compound; space group; case; method; remark; result; experiment
ordered NiGe₀.₅Si₀.₅; Pmm2, no. 25; -1% uniaxial strain parallel to [100]; PBE; -; cell volume per atom 12.6 Å^3/atom; -
hafnium vanadium tungsten phosphide Hf₉V₃WP; P6₃/mmc, no. 194; -; PBE; -; "unit cell dimension a 8.560 Å; c-axis lattice parameter 8.539 Å"; -
BaCaF2Br2; R3m; -; PBEsol; -; E_form -3.01 eV per atom; -
Co-Ni-In compound CoNiIn; P3m1, no. 156; biaxially strained by +3% in the (0001) plane; LAK; -; net spin moment 0.65 Bohr magnetons per atom; -
chromium dibromide; C2/m, no. 12; at 1.5 GPa; rVV10; not the ground state; "longest Br–neighbour distance in the first coordination sphere 2.548 Å; relative volume variation -6.061 %"; -
gallium(III) arsenide; P6₃mc, no. 186; lattice parameters set to InAs values; RPBE; doubtful; "G_Hill 25.37 GPa; VRH Young's modulus 50.34 GPa; stiffness matrix element C11 51.95 GPa; stiffness matrix element C12 0.88 GPa; stiffness matrix element C13 -3.25 GPa; stiffness matrix element C33 56.03 GPa"; unstrained GaAs (F-43m): shear modulus = 46.6 GPa, Young's modulus = 117 GPa
barium manganese tin oxide BaMn₂SnO₆; P4/mmm, no. 123; at 3 GPa; PBEsol; -; "density of states within about 0.2 eV of the Fermi energy 0.243 states/eV per atom; spin polarization near the Fermi level 72.73 %; max. atomic spin moment m_s 2.852 Bohr magnetons"; -
In3GaSe4; -; sheet; PBEsol; doubtful; m_h* (harmonic average over directions) 7.691 m₀; -